Task: estimate the PBE0-D3(BJ) result for the gas-phase reaction Cu(hfac)(PMe3) → Cu(hfac) + PMe3 (hfac: hexafluoroacetylacetonato).
Answer: r(Cu-P), leaving ligand, reactant geometry 2.133 Å, Wiberg-Mayer bond order to the leaving group (total) 0.56, relaxed bond stiffness (inverse compliance) of the bond being cleaved 171 N/m, Q_Bader(L), L = leaving ligand, reactant geometry 0.26 e and electronic dissociation energy to frozen fragments 225 kJ mol⁻¹